DFT results

rhombohedral Hf₃W₂ (space group R3̄m) by DFT (LDA) → enthalpy of formation 0.03 eV/atom
orthorhombic Sc₂GaAl₃ (space group Pmm2) by MACE-MPA-0 (machine-learned potential) → enthalpy of formation -0.49 eV/atom
trigonal Ti₃S₂Se₄ (space group P3m1) by DFT (LDA) → enthalpy of formation -1.31 eV/atom
tetragonal Nb₃Si₂ (space group P4/mbm) by DFT (LDA) → enthalpy of formation -0.69 eV/atom
Ti2AgIn (space group P4/mmm) by MS-PBEl (remark: doubtful: it includes the strain energy of another functional's geometry) → enthalpy of formation -0.18 eV/atom
tetragonal CuSbSn (space group P4/nmm) by r2SCAN+rVV10 → enthalpy of formation 0.13 eV/atom
BaAgBiSe3 (space group P21/m) by MACE-MPA-0+D3(BJ) (machine-learned potential) → enthalpy of formation -0.92 eV/atom
rhombohedral CsKGaInCl₆ (space group R3) by DFT (LDA) (remark: doubtful: it includes the strain energy of another functional's geometry) → enthalpy of formation -1.56 eV/atom
orthorhombic ZnAsP (space group I2₁2₁2₁) by AM05 → enthalpy of formation -0.10 eV/atom
rhombohedral CsNbCl₆ (space group R3̄m) by PET-MAD-S 1.6 (machine-learned potential) → enthalpy of formation -1.76 eV/atom
orthorhombic InGaPAs (space group Pmc2₁) by DFT-r2SCAN → enthalpy of formation -0.42 eV/atom
InGa2BAs3P (space group Cm) by vdW-DF2 (remark: doubtful: it includes the strain energy of another functional's geometry) → enthalpy of formation -0.01 eV/atom